Calculated properties

| Compound | Space group | System | Method | Remark | Surface energy γ [J/m2] |
|---|---|---|---|---|---|
| Al5Co4V(110) surface | P4/mmm, tetragonal | 5.9 Å thick layer | SevenNet-0 (machine-learned potential) | - | 2.13 |
| AlZr3N(110) surface | Cmcm, orthorhombic | 6.4 Å thick layer | r2SCAN | - | 2.13 |
| PtLa2N2(110) surface | I4/mmm, tetragonal | 10.5 Å thick layer | PBEsol | - | 0.82 |
| PtCa2P(010) surface | Amm2, orthorhombic | 4.3 Å thick layer | HSE06 | doubtful: it includes the strain energy of another functional's geometry | 0.78 |
| RuNb2(10-10) surface | P-3m1, trigonal | 7.8 Å thick layer | LDA | doubtful: it includes the strain energy of another functional's geometry | 2.92 |
| AgZnPS4 | I-4 | (100) surface, 14.2 Å film | PBEsol | - | 0.29 |
| Ga2Sc4O(100) surface | I4/mmm, tetragonal | 10.4 Å thick layer | PBEsol | - | 1.46 |
| InCo2Y(001) surface | Pmma, orthorhombic | 14.1 Å thick layer | MACE-MPA-0 (machine-learned potential) | - | 0.72 |
| Cu3Ir(10-10) surface | P63/mmc, hexagonal | 13.4 Å thick layer | optB86b-vdW | doubtful: it includes the strain energy of another functional's geometry | 2.23 |
| Rh6Zn5B | Immm | (001) surface, 12.2 Å film | PBEsol | - | 1.83 |
| Bi2AgPt(10-10) surface | P-3m1, trigonal | 3.8 Å thick layer | r²SCAN+SOC | - | 0.42 |
| Fe2CoNi | R3m | (11-20) surface, 4.9 Å film | HISS | doubtful: it includes the strain energy of another functional's geometry | 1.54 |
| Cd5S3SeTe(100) surface | Imm2, orthorhombic | 6.4 Å thick layer | r²SCAN+SOC | doubtful: it includes the strain energy of another functional's geometry | 0.41 |
| SrSnF6 | Fm-3m | (001) surface, 4.4 Å film | r²SCAN+D3(BJ) | - | 0.37 |
| InAsO4(100) surface | I41/amd, tetragonal | 10.3 Å thick layer | PBEsol | - | 0.47 |
| Cu2MgSiSe4(100) surface | I-42m, tetragonal | 11.3 Å thick layer | PET-OMat-S (machine-learned potential) | - | 0.63 |
| Zr3N2(11-20) surface | R3m, rhombohedral | 9.6 Å thick layer | PET-OMat-S (machine-learned potential) | - | 1.84 |
| Y3Cu2Zn4 | C2/m | (001) surface, 7.6 Å film | HSE06 | doubtful: it includes the strain energy of another functional's geometry | 1.12 |
| PdY2Ge(110) surface | Amm2, orthorhombic | 11.5 Å thick layer | MACE-MPA-0 (machine-learned potential) | - | 0.94 |
| Zr2TiNb2N5 | I4mm | (110) surface, 4.4 Å film | r2SCAN | - | 1.38 |
| V4N3 | I4/mmm | (100) surface, 8.1 Å film | HISS | doubtful: it includes the strain energy of another functional's geometry | 1.51 |
| Al4Mo2Sc(101) surface | I4/mmm, tetragonal | 8.2 Å thick layer | r2SCAN | - | 1.88 |
| AlNdH6(11-20) surface | R-3m, rhombohedral | 6.3 Å thick layer | r2SCAN | - | 0.12 |
| Sc4Rh2AuCu | R-3m | (10-10) surface, 6.6 Å film | r2SCAN | - | 1.56 |